compound; case; functional; remark; energy relative to the polar Pca21 phase [meV per formula unit]
antipolar Pbca Hf0.5Zr0.5O2 with cation-site fractions of 12.5% Nb and 3.12% compensating vacancies; stress-free, Zr14Hf13Nb4O64 SQS supercell, one configuration; r²SCAN; not checked against measurements; -7.2
monoclinic (P21/c) Hf0.5Zr0.5O2 with Cr on 6.25% of the cation sites and compensating vacancies on 1.56% of the O sites; stress-free, one quasi-random Hf15Zr15Cr2O63 cell; GGA-PBEsol; not checked against measurements; -52.3
t-phase ZrO2 (space group P42/nmc) with 3.12 cation% La and 3.12 cation% Ta; stress-free, Zr30LaTaO64 SQS supercell, one configuration; r²SCAN+rVV10; this method missed its lab check; 23.1
Ce-doped m-HfO2 (P21/c), 6.25 cat% Ce; stress-free, Hf30Ce2O64 SQS supercell, one configuration; r²SCAN; not checked against measurements; -45.6
antipolar Pbca phase of ZrO2 with Mg substituted on 3.12% of the cation sites and 1.56% of the O sites vacant for charge compensation; stress-free, Zr31MgO63 SQS supercell, one configuration; GGA-PBEsol; not checked against measurements; -8.2
V/N co-doped o-Hf0.5Zr0.5O2 (nonpolar Pbcn, V on 6.25% of cation sites, N on 3.12% of anion sites); stress-free, Hf15Zr15V2O62N2 SQS supercell, one configuration; GGA-PBEsol; not checked against measurements; 59.5
P42/nmc tetragonal HfO2, In on 12.5% of cation sites, compensating O vacancies on 3.12% of O sites; stress-free, Hf28In4O62 SQS supercell, one configuration; HSE06 on r²SCAN+rVV10 geometries; "the same calculation in r2SCAN+rVV10 missed its lab check; the tetragonal cell is distorted, and is tetragonal only on average"; 12.2
ZrO2 with the monoclinic P21/c structure, Cr acceptors on 12.5% of the cation sublattice, O-site vacancies (3.12%) providing charge compensation; stress-free, Zr28Cr4O62 SQS supercell, one configuration; LDA; not checked against measurements; -45.7